Hf incorporated on the Al sublattice adjacent to Zr incorporated on the Al sublattice in aluminum nitride AlN (charge -1, spin 1/2, about Cs symmetry, nucleus: Al with 4 N at 1.80 to 1.92 Å, 3.22 Å from the atom with the most spin, mean of 2 alike) was studied in DD-PBE0 on HSE06 geometries, where its quadrupole coupling constant C_Q(²⁷Al) equals -4.96 MHz and its integrated spin magnetization in the atom's Voronoi volume equals 0.006 electrons.
Si incorporated on the Al sublattice in theta-Al2O3 (charge 0, spin 1/2, on the Al site with 4 O at a mean 1.77 Å, about C1 symmetry, nucleus: Al with 6 O at 1.86 to 2.00 Å, 3.29 Å from the atom with the most spin) was studied in r²SCAN on HSE06 geometries (remark: this charge is never the stable one), where its quadrupole coupling constant C_Q(²⁷Al) equals 2.44 MHz and its integrated spin magnetization in the atom's Voronoi volume equals 0.011 electrons.